Simulation summary

* BeSnSb$_{2}$ (space group #122), at 600 kelvin: r2SCAN+rVV10 median phonon MFP for thermal transport 270 nm, thermal-conductivity-weighted median phonon group velocity 2.0 km/s, median lifetime of the phonons responsible for heat conduction 110 ps
* Cu$_{2}$Sc$_{2}$O$_{5}$ (space group #33): r2SCAN (remark: without LO-TO splitting) highest-frequency Γ mode without LO–TO splitting 665 1/cm
* MgMoO$_{4}$ (space group #63), at 300 kelvin: r2SCAN lattice thermal conductivity (κ$_{l}$) along [100] 9.7 W/(m·K), κ$_{L}$,b 7.2 W/(m·K), lattice thermal conductivity along the c axis 6.6 W/(m·K)
* Ti$_{2}$ZnC MAX phase: r2SCAN Drude plasma frequency 4.2 eV, root mean square electron velocity on the Fermi surface 0.44 ×10⁶ m/s, D(E$_{F}$) including both spins 0.49 per eV per atom, Eliashberg coupling constant λ 0.43, electron-phonon coupling parameter for transport 0.54, median phonon energy weighted by α_tr²F(ω)/ω 10 meV